DFT results

TiAu$_2$Al (space group #225) / DFT (PBEsol) (remark: doubtful) / average electron speed at the Fermi level: 4.245 10⁵ m/s
AlBPSb (space group #156) / DFT (PBEsol) / S-wave velocity of the polycrystalline material: 3.763 km s⁻¹ / θ$_D$ from elastic constants: 462.8 K